compound & symmetry & functional & result \\
\hline
CaAgSb & P63/mmc & r²SCAN+rVV10 & states at Fermi level with spin-orbit coupling 0.03 per eV per atom \\
Ti5Ta2Nb & Fmm2 & r²SCAN & states at Fermi level with spin-orbit coupling 1.21 per eV per atom; cohesive energy with spin-orbit coupling 5.48 eV/atom \\
YSnSi & Cmcm, #63 & r²SCAN & states at Fermi level with spin-orbit coupling 0.40 per eV per atom \\
V$_2$Ir$_5$Pd & Amm2, #38 & r²SCAN & states at Fermi level with spin-orbit coupling 0.52 per eV per atom \\
PdIrVS$_4$ & Imma, #74 & r²SCAN & states at Fermi level with spin-orbit coupling 0.53 per eV per atom \\
Y5CTe5 & C2/m & r²SCAN+rVV10 & states at Fermi level with spin-orbit coupling 0.26 per eV per atom \\
Au$_4$ZnSn & P2/m, #10 & r²SCAN & states at Fermi level with spin-orbit coupling 0.29 per eV per atom \\
ScAu & Pnma, #62 & r²SCAN & states at Fermi level with spin-orbit coupling 0.70 per eV per atom \\
Lu3Ir3Ga8 & Immm & r²SCAN & states at Fermi level with spin-orbit coupling 0.40 per eV per atom \\
Zr$_3$Pt$_2$ & P4/mbm, #127 & r²SCAN & states at Fermi level with spin-orbit coupling 1.02 per eV per atom; cohesive energy with spin-orbit coupling 6.33 eV/atom \\
Ta2Pt9Ag & P4/mmm & r²SCAN & states at Fermi level with spin-orbit coupling 0.44 per eV per atom \\
PtV4S8 & P63/mmc & r²SCAN & states at Fermi level with spin-orbit coupling 0.41 per eV per atom; cohesive energy with spin-orbit coupling 4.57 eV/atom \\
AuSn$_3$Sb$_2$ & Immm, #71 & r²SCAN+rVV10 & states at Fermi level with spin-orbit coupling 0.46 per eV per atom \\
Mg$_8$In$_2$Sb & C2/m, #12 & r²SCAN & states at Fermi level with spin-orbit coupling 0.40 per eV per atom \\
Ba$_3$PtGa$_3$ & C2/m, #12 & r²SCAN & states at Fermi level with spin-orbit coupling 0.49 per eV per atom \\
Y5Al2Sn & I4/mcm & r²SCAN & states at Fermi level with spin-orbit coupling 0.62 per eV per atom \\
La4Sn2N & P21/m & r²SCAN & states at Fermi level with spin-orbit coupling 0.21 per eV per atom \\
NbRhPdAu & I$\bar{4}$m2, #119 & r²SCAN & states at Fermi level with spin-orbit coupling 0.42 per eV per atom \\
Ca$_2$CuAu$_3$ & Fmmm, #69 & r²SCAN & states at Fermi level with spin-orbit coupling 0.33 per eV per atom \\
Sr$_2$PdAu$_4$Ge$_3$ & P$\bar{4}$m2, #115 & r²SCAN & states at Fermi level with spin-orbit coupling 0.43 per eV per atom \\
Ca$_6$Ni$_2$Sn & Immm, #71 & r²SCAN & states at Fermi level with spin-orbit coupling 0.47 per eV per atom \\
Ca$_2$Au$_6$Ge & P$\bar{3}$m1, #164 & r²SCAN & states at Fermi level with spin-orbit coupling 0.34 per eV per atom \\
Sc$_5$IrAu$_2$ & Pbam, #55 & r²SCAN & states at Fermi level with spin-orbit coupling 0.72 per eV per atom \\
CeIrSiH & P4/nmm, #129 & r²SCAN & states at Fermi level with spin-orbit coupling 0.71 per eV per atom \\